AlN(101̄0), d_slab = 13.5 Å | SevenNet-0 (machine-learned potential) | E_surf 2.08 J m⁻²
Al₆As₃SbP₂(010) in Cm, no. 8, d_slab = 12.1 Å | PET-OMAD-S (machine-learned potential) | E_surf 0.89 J m⁻²